Calculations on Mg3TeO6 (R-3) with HSE06 yield a κ$_L$ along the highest-κ$_L$ direction (HSE06, 300 K) of 7.48 W/m-K.
Calculations on monoclinic aluminum orthoniobate (C2/m, no. 12) with HSE06 yield a κ$_L$ along the highest-κ$_L$ direction (HSE06, 300 K) of 21.73 W/m-K.
With HSE06, we obtain for InAlO3 (P63/mmc) a κ$_L$ along the highest-κ$_L$ direction (HSE06, 300 K) of 28.78 W/m-K.
With HSE06, we obtain for BaHf(BO$_3$)$_2$ (R$\bar{3}$, no. 148) a κ$_L$ along the highest-κ$_L$ direction (HSE06, 300 K) of 3.34 W/m-K.